Computed values

compound & case & method & remark & E$_{seg}$ vs. substitutional solute in bulk IrAl (E$_{seg}$ < 0: segregation favored) [eV] \\
\hline
Mo substituting for Ir at the Σ3 (111)[1-10] symmetric tilt grain boundary in IrAl with the CsCl structure & one solute per 0.62 nm² of GB, occupying the most loosely packed Ir site & r²SCAN & not checked against measurements & 0.94 \\